r2SCAN predicts that SrCu3Si2 (P6/mmm, No. 191) has a density of 5.78 g cm⁻³, a signed distance to the hull of all other phases (positive above) of 186 meV/atom, a cohesive energy of 3.95 eV/atom and a density of states at the Fermi energy of 0.36 per eV per atom.
PBEsol gives Pt3In7 (Im-3m, No. 229) a density of 10.94 g cm⁻³, a signed distance to the hull of all other phases (positive above) of -12 meV/atom and a density of states at the Fermi energy of 0.21 per eV per atom.
HSE06 predicts that Be15CdGe16P32 (P-4, No. 81) has a density of 3.52 g cm⁻³ and a signed distance to the hull of all other phases (positive above) of 11 meV/atom.
r2SCAN+U gives Ag3V4O12 (P1, No. 1) a density of 4.91 g cm⁻³ and a signed distance to the hull of all other phases (positive above) of 27 meV/atom.